Cl-terminated Si(100)-(2×1) (one Cl per dimer atom), etch step (*Si)2SiCl2 + HF(g) → (*Si)SiCl2F + *SiH (HF breaking the Si-Si back bond; once the site has reacted with 1 Cl2), supercell cross-section 1.18 nm² by transition-state theory on r2SCAN+rVV10 (remark: this method missed its lab check on barriers; includes the strain of a crowded layer) => log10 of the rate of passage through the TS in s⁻¹ per free site from the gas-phase reactant at 1 Torr and 25 °C -13.0, log10 of the rate of passage through the TS in s⁻¹ per free site from the gas-phase reactant at 1 Torr and 250 °C -6.4, log10 of the rate of passage through the TS in s⁻¹ per free site from the gas-phase reactant at 1 Torr and 600 °C -2.8, decadic logarithm of the barrier-crossing rate constant in s⁻¹ from the adsorbed state at 25 °C -7.2, decadic logarithm of the barrier-crossing rate constant in s⁻¹ from the adsorbed state at 250 °C 0.6
amorphous SiO2 with a surface OH density of 4.1 nm⁻², etch step (*O)SiF3 + CH2F2(g) → *OCH2F + SiF4(g) (CH2F2 breaking the last Si-O back bond; once the site has reacted with 2 HF), reacting Si initially has nearest neighbors F at 1.56, 1.57 and 1.57 Å and O at 1.60 Å and loses its bond to the one at 1.60 Å, 1.45 nm² cell by transition-state theory on HSE06-D3(BJ)//r2SCAN+rVV10 with a CCSD(T) cluster correction (remark: r2SCAN+rVV10 missed its lab check on barriers; one patch of a glass that a learned potential made; one site of one small amorphous model; the surface is metastable, as it has a lower form) => log10 of the rate of passage through the TS in s⁻¹ per free site from the gas-phase reactant at 1 Torr and 25 °C -32.5, log10 of the rate of passage through the TS in s⁻¹ per free site from the gas-phase reactant at 1 Torr and 250 °C -18.0, log10 of the rate of passage through the TS in s⁻¹ per free site from the gas-phase reactant at 1 Torr and 600 °C -10.1, decadic logarithm of the barrier-crossing rate constant in s⁻¹ from the adsorbed state at 25 °C -26.0, decadic logarithm of the barrier-crossing rate constant in s⁻¹ from the adsorbed state at 250 °C -10.0, decadic logarithm of the barrier-crossing rate constant in s⁻¹ from the adsorbed state at 600 °C -1.4